Simulation summary

According to HSE06, Ge₅Te₄S (Imm2, #44) has a calculated band-gap energy of 0.55 eV. At the r2SCAN+rVV10 level, Mg₁₂Cd₂SnTe₁₆ (Imm2, #44) shows an average volume per atom of 33.9 A^3/atom. According to r2SCAN+rVV10, MgZnHfO₄ (P4₁22, #91) has a density of 6.85 g cm⁻³, a decomposition energy (negative if stable) of 49 meV per atom and a cohesive energy Ec of 6.03 eV/atom. At the r2SCAN+rVV10 level, RbAu(OH)₄ (C2/m, #12) shows a shear modulus μ of 12 GPa and an E-modulus of 33 GPa. At the r²SCAN level, Ti2FePd (Fm-3m) shows an average volume per atom of 14.8 A^3/atom. At the r²SCAN level, WMo2Fe3Ge3 (P3m1) shows an average volume per atom of 14.5 A^3/atom. At the HSE06 level, In₂HfO₅ (Cmcm, #63) shows a calculated lowest direct bandgap of 4.16 eV and a calculated Eg (with SOC) of 4.05 eV. At the r²SCAN level, a (0001)-oriented surface of Nb₂InC (R3̄m, #166) shows a ΔE_ads of undissociated H₂O at the r²SCAN level of -0.30 eV. At the r2SCAN+rVV10 level, a (112)-oriented surface of RaHgTe₂ (I4/mcm, #140) shows a specific surface energy of 0.34 J/m². At the r²SCAN level, TiWN2 (R3m) shows a formation energy per atom of -1.04 eV/atom. According to r2SCAN+U, Mn₃Si₂O(PO₄)₆ (R3̄c, #167) has a maximum atomic magnetic moment μ_max of 2.55 μ_B, a μ_0M_s of 0.00 T and an energy change from FM to the most stable non-FM ordering of -7 meV per magnetic atom. According to derived from a search for surface states (r2SCAN+rVV10), Be₃TeSe₂ (Cc, #9) (remark: may differ on a face or cut of like energy) has a bulk bandgap retention at the surface with a semilocal functional of 88 %.